Within DFT (PBEsol), a (100)-oriented Ru4NiSi5 surface [C2/m] (17.6 Å thick film) is found to have a work function Φ of 4.88 eV.
Within DFT (PBEsol), a (110)-oriented Ag3Al7 surface [C2/m] (11.5 Å thick film) is found to have a work function Φ of 4.12 eV.
A slab cut parallel to the (110) plane of MoCr (roughly 10 angstroms thick) was studied in rVV10, where its work function Φ equals 4.84 eV.
A slab cut parallel to the (100) plane of gallium(III) antimonide (roughly 14 angstroms thick) was studied in hybrid DFT (HSE06), where its work function Φ equals 4.34 eV.
a (11-20)-oriented SrZrPI surface [R3m] (4.0 Å thick film) was studied in DFT (PBEsol), where its work function Φ equals 2.76 eV.
Within r2SCAN-L, a sheet of TiSbSe4 [C2/m] (2 layers) is found to have a work function Φ of 5.59 eV.
a (100)-oriented Ni7GaAs2 surface [I4/mmm] (3.6 Å thick film) was studied in DFT (r2SCAN) (remark: doubtful: the cells may differ in a second way, such as a distortion that only some of them made, so their differences needn't come from the stated change), where its work function Φ equals 4.64 eV.
Within r2SCAN+D3(BJ)-ATM, substitutional Br on the S site (BrS) (site 1 of 3) in a sheet of Hf2Pt2S3Se5 (site fraction 1/9) is found to have a work function Φ of 5.19 eV.
Within r2SCAN+D3(BJ)+SOC, a (001)-oriented IrRh8 surface [I4/mmm] (5.7 Å thick film) is found to have a work function Φ of 4.97 eV.
a (110)-oriented Ir3Rh5 surface [P4/mmm] (7.6 Å thick film) was studied in DFT (r2SCAN), where its work function Φ equals 5.34 eV.
Within hybrid DFT (HSE06), the (0001) surface of Co3Zn2Ge2 [R-3m] (19.3 Å film) is found to have a work function Φ of 3.97 eV.
A slab cut parallel to the (110) plane of Ca2PdAu (roughly 10 angstroms thick) was studied in hybrid DFT (HSE06), where its work function Φ equals 2.76 eV.
Within DFT (r2SCAN), a (110)-oriented Y5Ir4Ni surface [P4/mmm] (9.4 Å thick film) is found to have a work function Φ of 3.53 eV.
a (10-10)-oriented SrPtIn surface [P-62m] (19.7 Å thick film) was studied in hybrid DFT (HSE06), where its work function Φ equals 2.50 eV.
a (001)-oriented yttrium pentaphosphide surface [P2_1/m] (15.5 Å thick film) was studied in HSE12s (remark: doubtful), where its work function Φ equals 3.95 eV.
A slab cut parallel to the (100) plane of CaFeNiAs2 (approx. thickness 8 Å, Sb instead of the outermost As) was studied in DFT (r2SCAN) (remark: doubtful), where its work function Φ equals 4.23 eV.
The (100) surface of MgLaPdSi2 [I-4m2] (6.3 Å film) was studied in optB88-vdW, where its work function Φ equals 4.03 eV.
a (110)-oriented Ba5Mg surface [P4/mmm] (9.2 Å thick film) was studied in hybrid DFT (HSE06), where its work function Φ equals 2.38 eV.
A two-dimensional (2D) nanosheet of Hf2SeTe3 [Pm] (thickness of 2 layers) was studied in DFT-LDA (remark: doubtful), where its work function Φ equals 5.10 eV.
Within r2SCAN+rVV10, a (100)-oriented dinickel silicide surface [P4/nmm] (5.1 Å thick film) is found to have a work function Φ of 4.77 eV. In experiments on Ni2Si (Pnma), the work function is 4.94 eV.
a (10-10)-oriented ScPd4Ga2Al surface [R-3m] (3.8 Å thick film) was studied in HSE12, where its work function Φ equals 3.87 eV.
A two-dimensional (2D) nanosheet of Hf2TaSe3Te3 [Cm] (1-layer slab) was studied in HSE06+D3(BJ), where its work function Φ equals 4.72 eV.
a (001)-oriented trinickel phosphide surface [Cmcm] (13.1 Å thick film) was studied in DFT (PBEsol), where its work function Φ equals 4.19 eV.
a (100)-oriented LaZn3Al surface [I4mm] (8.6 Å thick film) was studied in DFT (r2SCAN), where its work function Φ equals 3.60 eV.